DFT results

Compound & Space group & measured & Method & Calculated E_gap [eV] \\
\hline
In3PtNa4O8 & C2/m & - & HSE06 hybrid DFT & 2.22 \\
In5RuHf & P4/mmm & - & r2SCAN meta-GGA & 0.00 \\
Bi3TeO7 & C222_1 & - & HSE06 hybrid DFT & 0.00 \\
IrBiYO6 & P-31c & - & HSE06 hybrid DFT & 0.86 \\
CrMnF4 & P2_1/c & - & HSE06 hybrid DFT & 3.60 \\
lithiowodginite (Ta3LiO8) & - & - & HSE06 hybrid DFT & 4.98 \\
CdSb2S4 & C2/m & - & HSE06 hybrid DFT & 1.90 \\
La2CaSrTe4 & P2/m & - & r²SCAN+rVV10 & 0.00 \\
CdCeCsSe3 & Cmcm & band gap = 2.4 eV (orthorhombic) & HSE06 hybrid DFT & 3.11 \\
CdLiNa2Cl5 & Cmc2_1 & - & HSE06 hybrid DFT & 5.14 \\
C10H4Br4N2 & P-1 & - & r²SCAN+rVV10 & 3.71 \\
Ag2EuCsTe4 & P4mm & - & HSE06 hybrid DFT & 0.00 \\
VNb2Te4Se2 & P3m1 & - & r²SCAN+rVV10 & 0.00 \\
GaNi2O4 & Fd-3m & - & HSE06 hybrid DFT & 0.00 \\
Tl2U2SnSe6 & C2/m & - & HSE06 hybrid DFT & 1.77 \\
Tl2NaK3Cl6 & C2/m & - & HSE06 hybrid DFT & 4.80 \\
C8H8BrNO4S & P-1 & - & r²SCAN+rVV10 & 3.86 \\
Ge4Te9 & Pca2_1 & - & HSE06 hybrid DFT & 1.12 \\
RbCuScCl6 & C2 & - & HSE06 hybrid DFT & 2.88 \\
CuP4 & P2_1/c & - & HSE06 hybrid DFT & 0.00 \\
P4N4F8 & P2_1/c & - & r²SCAN+rVV10 & 6.01 \\
Tl2Rb3CsBr6 & C2/m & - & HSE06 hybrid DFT & 4.55 \\
Tl3TiCl6 & P21/c & - & HSE06 hybrid DFT & 2.54 \\
Ti19Se20 & P1 & - & HSE06 hybrid DFT & 0.45 \\
C14H10ClNO2 & Cc & - & HSE06 hybrid DFT & 3.84 \\
Rb3K2NaBr6 & C2/m & - & HSE06 hybrid DFT & 5.48 \\
Zr3FeRu2 & P4/mmm & - & r2SCAN meta-GGA & 0.00 \\
MoCrBa2O6 & I4/mmm & - & GW (G0W0@HSE06) & 1.63 \\
La6P2TeSe3 & C2/m & - & HSE06 hybrid DFT & 0.00 \\
IrCaBr6 & C2/m & - & r²SCAN+rVV10 & 0.13 \\
Sn2Sc2BaO & P4/mmm & - & r2SCAN meta-GGA & 0.00 \\
YBa2NaTe4 & P2/m & - & HSE06 hybrid DFT & 1.52 \\